Computed values

DFT-HSE06 gives tetragonal Al5N4P (#119) a density of states within about 0.4 eV of the Fermi level of 0.026 states/eV per atom. HSE12 gives a neutral nickel vacancy defect (VNi) (site 1 of 2) in hexagonal Ta-Ni-Zn compound TaNi6Zn (#187) (24 atoms per supercell) (remark: doubtful: the average over energy may be far from the value at the Fermi level itself, and can even change the other way) a density of states within about 0.4 eV of the Fermi level of 0.264 states/eV per atom. mBEEF predicts that magnesium-site indium (InMg) (10-fold site) in rhombohedral Mg-Pt-Sn compound Mg4PtSn (#166) (3.57% In-doped) (remark: doubtful: the k-mesh, or the interpolation on it, may be too coarse) has a density of states within about 0.4 eV of the Fermi level of 0.365 states/eV per atom. DFT-HSE06 gives a neutral scandium-on-copper antisite defect (ScCu) in orthorhombic Sc-Fe-Cu compound Sc5Fe2Cu (#69) (32 atoms per supercell) a density of states within about 0.4 eV of the Fermi level of 0.641 states/eV per atom, a spin polarisation near the Fermi level of -5.32 %, a net spin moment of the cell of 10.98 μB and a largest spin moment on one atom of 2.825 μB. DFT-PBEsol predicts that tetragonal Rh2PdSb (rhodium palladium antimonide) (#139) has a density of states within about 0.4 eV of the Fermi level of 0.945 states/eV per atom. DFT-PBEsol gives chlorine-site bromine (BrCl) in tetragonal Bi2SmO4Cl (#123) (1 in every 4 substituted) a density of states within about 0.4 eV of the Fermi level of 0.688 states/eV per atom, a spin polarisation near the Fermi level of 99.15 %, a net spin moment of the cell of 19.98 μB and a largest spin moment on one atom of 4.967 μB. optB86b-vdW predicts that a neutral Ca vacancy in SrCaIr2Si2 (P4mm) (24-atom cell) has a density of states within about 0.4 eV of the Fermi level of 0.486 states/eV per atom. HISS predicts that yttrium-site hafnium (HfY) in orthorhombic Y-Co-In compound Y2CoIn8 (#65) (1 in every 6 substituted) has a density of states within about 0.4 eV of the Fermi level of 0.307 states/eV per atom. DFT-PBEsol predicts that tellurium-site iodine (ITe) (site 6 of 7) in trigonal TiZr3SeTe7 (#156) (1 in every 21 substituted) has a density of states within about 0.4 eV of the Fermi level of 0.482 states/eV per atom. DFT-PBEsol predicts that tetragonal Nb2NiPtSi4 (niobium nickel platinum silicide) (#115) has a density of states within about 0.4 eV of the Fermi level of 0.528 states/eV per atom and an energy of mixing from NbNiSi2 and NbPtSi2 in the P4/nmm structure of -20.32 meV/atom. DFT-r2SCAN predicts that germanium-site bismuth (BiGe) (site 1 of 5) in monoclinic Sn3Si3CGe5 (#8) (1 in every 15 substituted) has a density of states within about 0.4 eV of the Fermi level of 0.134 states/eV per atom. DFT-HSE06 predicts that tellurium-site chlorine (ClTe) (5-fold site) in orthorhombic Sc3Te4 (scandium telluride) (#65) (1 in every 16 substituted) has a density of states within about 0.4 eV of the Fermi level of 0.347 states/eV per atom. HISS gives Sn4Cd2Te5S (Cmmm) a density of states within about 0.4 eV of the Fermi level of 0.088 states/eV per atom. r2SCAN+SOC predicts that a neutral aluminum-on-tantalum antisite defect (AlTa) (site 2 of 3) in trigonal Zr3Ta3Al2C4 (zirconium tantalum aluminum carbide) (#156) (36 atoms per supercell) has a density of states within about 0.4 eV of the Fermi level of 0.307 states/eV per atom. r2SCAN+SOC predicts that titanium-site tantalum (TaTi) in δ′-Ti2N (1 in every 20 substituted) has a density of states within about 0.4 eV of the Fermi level of 0.465 states/eV per atom. rMS-RPBEl gives CsCl-type RuTi a density of states within about 0.4 eV of the Fermi level of 0.247 states/eV per atom. GFN1-xTB (tight binding) predicts that a neutral germanium self-interstitial (Ge_{i}) in trigonal GeSi3C3Sn (#156) (48 atoms per supercell) (remark: doubtful: the cells may differ in a second way, such as a distortion that only some of them made, so their differences needn't come from the stated change) has a density of states within about 0.4 eV of the Fermi level of 0.094 states/eV per atom. DFT-HSE06 predicts that a neutral W-on-Ta antisite in Ta3W (R-3m) (32-atom cell) has a density of states within about 0.4 eV of the Fermi level of 0.860 states/eV per atom. DFT-r2SCAN predicts that a neutral tungsten-on-molybdenum antisite defect (WMo) in hexagonal W2MoN3 (tungsten molybdenum nitride) (#187) (24 atoms per supercell) has a density of states within about 0.4 eV of the Fermi level of 0.459 states/eV per atom. DFT-PBEsol predicts that oxygen-site nitrogen (NO) (site 1 of 4) in orthorhombic MgW2O6 (magnesium tungsten oxide) (#31) (1 in every 24 substituted) has a density of states within about 0.4 eV of the Fermi level of 0.310 states/eV per atom. rev-vdW-DF2 gives monoclinic Ba4Se2IBr (#10) a density of states within about 0.4 eV of the Fermi level of 0.490 states/eV per atom. DFT-r2SCAN gives a neutral germanium vacancy defect (VGe) (site 1 of 2) in tetragonal Si4CGe3 (#115) (64 atoms per supercell) a density of states within about 0.4 eV of the Fermi level of 0.070 states/eV per atom. DFT-PBEsol gives rhodium-site iridium (IrRh) (site 3 of 3) in tetragonal Y-Rh-Pd compound Y4Rh3Pd (#123) (1 in every 12 substituted) a density of states within about 0.4 eV of the Fermi level of 0.508 states/eV per atom. DFT (LDA) gives D88 Zr5Si3 a density of states within about 0.4 eV of the Fermi level of 0.547 states/eV per atom.